Computed values

Formula, Symmetry, System, Functional, Remark, Isotropic component of the aluminum-27 hyperfine interaction [MHz], Axial part b of the aluminum-27 hyperfine interaction (A∥ = A_iso + 2b) [MHz]
sapphire (aluminium oxide), -, "fluorine–nitrogen complex (F_O–N_O), charge +1, spin 1/2, about C1 symmetry, nucleus: Al with 4 O at 1.78 to 1.94 Å and 1 N at 1.88 Å, 1.88 Å from the atom with the most spin", r²SCAN on HSE06 geometries, the isotropic part lacks core polarization, -30.5, 1.15
wurtzite AlN, P63mc, "Mo on Al's site, charge +1, spin 1, about C3v symmetry, nucleus: Al with 4 N at 1.86 to 1.92 Å, 3.0 Å from the atom with the most spin, mean of 3 alike", hybrid DFT (HSE06), the isotropic part lacks core polarization, 15.2, 1.03